Calculated properties

1. Ba8La15RhO32 (barium lanthanum rhodium oxide) (space group R-3m, no. 166): hybrid DFT (HSE06) enthalpy of formation -3.1 eV/atom
2. Ca4Sn2O (calcium tin oxide) (space group I41/amd, no. 141): r2SCAN+rVV10 enthalpy of formation -1.4 eV/atom
3. AgZn2AlSe4 (silver zinc aluminum selenide) (space group I-42m, no. 121): DFT (r2SCAN) enthalpy of formation -0.8 eV/atom
4. Y2Rh3Ge (yttrium rhodium germanide) (space group R-3m, no. 166): DFT (r2SCAN) enthalpy of formation -0.9 eV/atom
5. Mg3Rh2Cu intermetallic (space group Cmmm, no. 65): r2SCAN+rVV10 enthalpy of formation -0.4 eV/atom
6. Hg8Cd3FeTe12 (mercury cadmium iron telluride) (space group P1, no. 1): r2SCAN+rVV10 enthalpy of formation -0.2 eV/atom
7. hexagonal CuSe: DFT (r2SCAN) enthalpy of formation -0.2 eV/atom [experimental value: formation enthalpy -39.5 kJ/mol (298 K)]
8. NiAu3O6 (nickel gold oxide) (space group Cmmm, no. 65): DFT (r2SCAN) enthalpy of formation -0.1 eV/atom